First-principles data

We ran transition-state theory on HSE06-D3(BJ)//r2SCAN+rVV10 on the reaction O-H* + Hf(MeCp)2Me(OMe) → O-Hf(MeCp)2Me* + MeOH (Hf(MeCp)2Me(OMe) = methoxo(methyl)bis(methylcyclopentadienyl)hafnium) on amorphous HfO2 with 6.7 OH per nm² (1.19 nm² cell, gas at 10 Pa) (remark: r2SCAN+rVV10 missed its lab check on sticking probabilities; a lower path may exist; one patch of a glass that a learned potential made) and found that its log10 of net reaction events per site per second at 150 °C, disregarding competing reactions is -1.4, its log10 of net reaction events per site per second at 250 °C, disregarding competing reactions is 1.4, its log10 of net reaction events per site per second at 350 °C, disregarding competing reactions is 2.0 and its log10 of net reaction events per site per second at 450 °C, disregarding competing reactions is 1.2. We ran transition-state theory on optB88-vdW//r2SCAN+rVV10 on the reaction O-[C2H6ClSi]* + MoO2Cl2 → O-MoOCl2(O[C2H6ClSi])* at a full inhibitor layer of dichlorodimethylsilane (bound by SiMe2Cl2 + H* → SiC2H6Cl* + HCl; 2.8 per nm²), less one molecule per cell, on a-SiO2 (4.1 OH/nm²) (1.45 nm² supercell, gas pressure 10 Pa) (remark: not checked against measurements; an unconfirmed saddle; one patch of a glass that a learned potential made; the product can fall back, so it assumes a further step that takes 1 s; the slab has a lower form; with estimated vibrations) and found that its log10 of net reaction events per site per second at 250 °C, disregarding competing reactions is -12.2, its log10 of net reaction events per site per second at 400 °C, disregarding competing reactions is -9.8 and its log10 of net reaction events per site per second at 550 °C, disregarding competing reactions is -10.2. We ran transition-state theory on rev-vdW-DF2//r2SCAN+rVV10 on the reaction Hf(OiPr)4 → C12H27HfO4* + H* (by C-H scission; Hf(OiPr)4 = tetraisopropoxohafnium) at a full inhibitor layer of bis(dimethylamino)dimethylsilane (bound by SiMe2(NMe2)2 → SiC4H12N* + C2H6N*; 1.3 per nm²) on bare tungsten(110) (1.48 nm² supercell, gas pressure 10 Pa) (remark: not checked against measurements; an unconfirmed saddle; assumes that the H is carried off; the inhibitors move aside, over an unknown barrier; with estimated vibrations) and found that its log10 of net reaction events per site per second at 150 °C, disregarding competing reactions is -12.8, its log10 of net reaction events per site per second at 250 °C, disregarding competing reactions is -11.6 and its log10 of net reaction events per site per second at 350 °C, disregarding competing reactions is -10.8. We ran transition-state theory on rev-vdW-DF2//r2SCAN+rVV10 on the reaction NH2* + EtOH → OEt* + NH3 (EtOH = ethanol) on NH2/NH-terminated amorphous Si3N4 (4.3 NH2/nm², 4.3 NH/nm²) (1.16 nm² supercell, gas pressure 10 Pa) (remark: this method missed its lab check on sticking probabilities; its edge-sharing tetrahedra may be unusually reactive; one patch of a glass that a learned potential made; the slab has a lower form; with estimated vibrations) and found that its log10 of net reaction events per site per second at 150 °C, disregarding competing reactions is -10.6, its log10 of net reaction events per site per second at 250 °C, disregarding competing reactions is -8.8, its log10 of net reaction events per site per second at 350 °C, disregarding competing reactions is -7.6 and its log10 of net reaction events per site per second at 450 °C, disregarding competing reactions is -6.8.